Simulation summary

KNa2Li2Bi4 (#107) by r2SCAN+rVV10 => formation energy -0.44 eV atom⁻¹
Sc3TcAg2 (#123) by r²SCAN => formation energy -0.28 eV atom⁻¹
CoTe2 (#58) by PBEsol => formation energy -0.23 eV atom⁻¹; vs experiment: formation enthalpy -19.5 kcal/mol, or -0.282 eV/atom (measured at 603-723 K, corrected to 298 K with estimated heat capacity change, emf cell)
AuSb8 (#2) by r²SCAN => formation energy 0.02 eV atom⁻¹
SrLaCdH (#129) by rev-vdW-DF2 => formation energy -0.41 eV atom⁻¹
ZnSbAs (#33) by r²SCAN => formation energy -0.13 eV atom⁻¹
Mg2In3Sb4Cl (#119) by HSE06 => formation energy -0.48 eV atom⁻¹
Na4BaAs2Se (#140) by r2SCAN+rVV10 => formation energy -0.86 eV atom⁻¹